Q: What does HSE06 give for a near-interfacial germanium vacancy in a SiO₂/Si₀.₇₅Ge₀.₂₅ heterostructure ((110) orientation, Si₀.₇₅Ge₀.₂₅ strained to match Si) (2.9 Å deep in Si₀.₇₅Ge₀.₂₅ from interface 1, site coordinated by 1 Ge and 3 Si) (remark: one site in one model; one charge is only metastable; a nearby site is lower; a lower state of another sort isn't counted; not converged with the cell's size; this method missed its lab check)?
A: The vertical trap level above E_V of Si₀.₇₅Ge₀.₂₅, charge state +1 → 0 is -0.10 eV, the lattice relaxation energy following the vertical +1 → 0 transition is 0.14 eV and the mass-weighted structural difference between the equilibrium geometries in charge states +1 and 0 is 4.1 amu^½ Å.